HSE06+BSE run on Nb2SrBa3O9 (P-3m1), (0001) plane strained biaxially by -1.2% finished: binding energy of the lowest direct exciton = 0.740 eV, energy of the lowest bright exciton = 4.008 eV, refractive index at 589 nm with excitons = 2.199
HSE06+BSE run on PbMgF6 (Fm-3m) finished: binding energy of the lowest direct exciton = 2.438 eV, energy of the lowest bright exciton = 3.488 eV, refractive index at 589 nm with excitons = 1.538
HSE06+BSE run on Sr2P2O7 (strontium pyrophosphate) (C2/m), shear strain of +2.25% between the [001] and [010] directions finished: binding energy of the lowest direct exciton = 0.964 eV, energy of the lowest bright exciton = 6.027 eV, refractive index at 589 nm with excitons = 1.701
HSE06+BSE run on GaYF6 (Fm-3m), (001) plane strained biaxially by +2% finished: binding energy of the lowest direct exciton = 2.285 eV, energy of the lowest bright exciton = 6.888 eV, refractive index at 589 nm with excitons = 1.487
G0W0+BSE run on PtLaAsO6 (P312), using the LaPtSbO6 cell parameters (remark: doubtful) finished: binding energy of the lowest direct exciton = 1.451 eV, refractive index at 589 nm with excitons = 2.148
HSE06+BSE run on yavapaiite-type SrGeP2O8 (C2/m), uniaxial strain ε = +0.5% along [010] finished: binding energy of the lowest direct exciton = 1.219 eV, refractive index at 589 nm with excitons = 1.747
HSE06+BSE run on BeO (beryllium oxide) (I4/m), (001) plane strained biaxially by +4.5% finished: binding energy of the lowest direct exciton = 0.745 eV, energy of the lowest bright exciton = 6.935 eV, refractive index at 589 nm with excitons = 1.705; vs measured: unstrained BeO (bromellite (wurtzite type), P63mc): refractive index = 1.719 (at 589 nm); unstrained BeO (wurtzite, P63mc): exciton binding energy = 175 meV, or 0.175 eV
HSE06+BSE run on CBrN (Pmmn) finished: binding energy of the lowest direct exciton = 2.455 eV, energy of the lowest bright exciton = 4.082 eV, refractive index at 589 nm with excitons = 1.756